DFT results

## Ge(100)-(2×1) with two H per dimer, one on each dimer atom, reaction Ge-H* + MoCl5 → Ge-MoCl4* + HCl, 1.28 nm² cell
HSE06-D3(BJ)//r2SCAN+rVV10 results
remark: not checked against measurements
ΔEr for forming the adsorbed products from the non-interacting reactants: -1.28 eV
reaction energy including product desorption, relative to the separated reactants: -0.98 eV
energy required to desorb the gaseous product: 0.31 eV

## W (110), bare, reaction MoF6 → MoF5* + F* at a full inhibitor layer of ethanol (bound by EtOH → C2H5O* + ½ H2; 6.7 per nm²), less one molecule per cell,, 1.48 nm² cell
r2SCAN+rVV10 results
remark: not checked against measurements; the inhibitors move aside, over an unknown barrier; the reference layer relaxed to a lower form
ΔEr for forming the adsorbed products from the non-interacting reactants: -3.00 eV

## TiN(111) fully covered by NH groups sitting where the next N atoms would be, reaction Ru(tmm)(CO)3 → Ru(tmm)(CO)2* + CO (Ru(tmm)(CO)3 = tricarbonyl(trimethylenemethane)ruthenium), 0.93 nm² cell
r2SCAN+rVV10 results
remark: not checked against measurements; a product has no bond to the surface, and might desorb
ΔEr for forming the adsorbed products from the non-interacting reactants: 0.91 eV
reaction energy including product desorption, relative to the separated reactants: 1.12 eV
energy required to desorb the gaseous product: 0.21 eV

## Cl-covered Cu(100) (θ = 0.5 ML, fourfold hollow, c(2×2)), reaction MoO2Cl2 → MoOCl2* + O*, 1.01 nm² cell
rev-vdW-DF2//r2SCAN+rVV10 results
remark: not checked against measurements
ΔEr for forming the adsorbed products from the non-interacting reactants: 1.76 eV

## amorphous SiO2 with 4.1 OH per nm², reaction O-H* + RuCpEt(CO)2 → O-RuEt(CO)2* + CpH (RuCpEt(CO)2 = dicarbonyl(cyclopentadienyl)(ethyl)ruthenium) at a full inhibitor layer of bis(dimethylamino)dimethylsilane (bound by SiMe2(NMe2)2 + H* → SiC4H12N* + C2H7N; 2.1 per nm²), 1.45 nm² cell
HSE06-D3(BJ)//r2SCAN+rVV10 results
remark: not checked against measurements; one patch of a glass that a learned potential made; the slab has a lower form
ΔEr for forming the adsorbed products from the non-interacting reactants: 1.74 eV

## a-HfO₂ with a surface OH coverage of 6.7 per nm², reaction O-H* + HfCpCl3 → O-HfCl3* + CpH (HfCpCl3 = trichloro(cyclopentadienyl)hafnium) at a full inhibitor layer of acetic acid (bound by AcOH + OH* → C2H3O2* + H2O; 6.7 per nm²), less one molecule per cell,, 1.19 nm² cell
r2SCAN+rVV10 results
remark: not checked against measurements; a surface atom is drawn up, over an unknown barrier; one patch of a glass that a learned potential made
ΔEr for forming the adsorbed products from the non-interacting reactants: -0.48 eV
reaction energy including product desorption, relative to the separated reactants: -0.07 eV

## Ru (0001), bare, reaction [C3H5O]* + HfCl4 → Cl* + [C3H5O]HfCl3* at a full inhibitor layer of acetone (bound by acetone → C3H5O* + ½ H2; 4.4 per nm²), 1.57 nm² cell
rev-vdW-DF2//r2SCAN+rVV10 results
remark: not checked against measurements
ΔEr for forming the adsorbed products from the non-interacting reactants: -0.83 eV

## wurtzite-phase ZnO(0001) hydroxylated to a coverage of 5.6 bridge-bonded OH per nm², reaction MoCl5 → MoCl4* + Cl* at a full inhibitor layer of aniline (bound by aniline + OH* → C6H6N* + H2O; 4.9 per nm²), less one molecule per cell,, 1.44 nm² cell
optB88-vdW//r2SCAN+rVV10 results
remark: not checked against measurements; in the adsorbed product the ligand only bridges to the surface; other bonds change too; the inhibitors move aside, over an unknown barrier; the polar slab has an unscreened field
ΔEr for forming the adsorbed products from the non-interacting reactants: -1.04 eV